Ba₃BiO₆ (P2₁/c, no. 14) by r2SCAN meta-GGA -> ρ 6.47 g/cm^3, formation energy with respect to competing phases 70 meV/atom, cohesion energy 4.68 eV/atom, total DOS at the Fermi energy 0.39 per eV per atom
GeMo₂O₇ (P2₁, no. 4) by r²SCAN+rVV10 -> cell volume per atom 10.6 Å³ per atom
Sr₂Sc₂Se₅ (P-1, no. 2) by r2SCAN meta-GGA -> magnetic moment per atom 0.00 μB per atom
AlNbIrTe₅ (Pnma, no. 62) by r²SCAN+rVV10 -> enthalpy of formation -0.48 eV/atom
V₃Mn₂Fe (P-3m1, no. 164) by r2SCAN meta-GGA -> theoretical VBM–CBM gap 0.00 eV
Co₂Zr₂TaN₅ (C2/m, no. 12) by r2SCAN meta-GGA -> enthalpy of formation -1.06 eV/atom
Mg₂Si₅N₈(11-1) (Cc, no. 9) by r2SCAN meta-GGA (remark: may be polar) -> surface formation energy 2.40 J/m2
Ca₂TiVN₄ (P4mm, no. 99) by r2SCAN meta-GGA -> cell volume per atom 13.2 Å³ per atom
Mn₂Ni₃Ga (P-3m1, no. 164) by r2SCAN meta-GGA -> ρ 8.09 g/cm^3, formation energy with respect to competing phases 21 meV/atom, cohesion energy 4.21 eV/atom, total DOS at the Fermi energy 0.74 per eV per atom
Ge₃SiTe₅ (P2₁/c, no. 14) by r2SCAN meta-GGA -> enthalpy of formation -0.07 eV/atom
Mg₈Co₃Cu₅Sb₈ (R3m, no. 160) by r2SCAN meta-GGA -> modulus of rigidity (G) 48 GPa, Young's modulus 118 GPa
Cs3Au3Bi2 (P21/m) by r2SCAN meta-GGA -> ρ 7.01 g/cm^3, formation energy with respect to competing phases -25 meV/atom, cohesion energy 2.58 eV/atom
BeBH4 (C2/m) by r2SCAN meta-GGA -> magnetic moment per atom 0.00 μB per atom
CrGa4Ge (Pnnm) by r2SCAN meta-GGA -> ρ 6.69 g/cm^3, formation energy with respect to competing phases 83 meV/atom, cohesion energy 3.12 eV/atom, total DOS at the Fermi energy 0.26 per eV per atom
TaV₄N₅ (P-6m2, no. 187) by the RPA on the bulk modulus (on r²SCAN's orbitals) -> B_0 (RPA) 326 GPa
potassium monoxide (Pnma, no. 62) by DD-RSH-CAM -> theoretical VBM–CBM gap 5.46 eV
ScZrTiFe₆ (I-4m2, no. 119), double counting: fixed, bands: r2scan, kelvin: 600 by r²SCAN+DMFT at 600 K with a fixed double counting -> magnetic-ion PDOS normalized to the total DOS at the poorer DMFT gap edge (0 when the gap is absent or determined by a wide band) 0.00 %
TiMo2Fe (F-43m) by r2SCAN meta-GGA -> modulus of rigidity (G) 74 GPa, Young's modulus 196 GPa
PtWSe₃ (P-1, no. 2) by r²SCAN+rVV10 -> magnetic moment per atom 0.00 μB per atom
Mn₂Co₄AlSi (P4/mmm, no. 123) by r2SCAN meta-GGA -> theoretical VBM–CBM gap 0.00 eV
Mo₂CoSn (Pnma, no. 62) by r2SCAN meta-GGA -> cell volume per atom 16.2 Å³ per atom
HfSn₂O₆ (Pnnm, no. 58) by r²SCAN+rVV10 -> enthalpy of formation -2.57 eV/atom
beryllium dibromide (Pca2₁, no. 29) by rev-vdW-DF2 -> ρ 3.83 g/cm^3, formation energy with respect to competing phases 15 meV/atom [measured: BeBr2 (Ibam): density = 3.5 g/cm³ (298 K)]
Ca₃Hf₂Ge (Pc, no. 7) by r2SCAN meta-GGA -> enthalpy of formation -0.29 eV/atom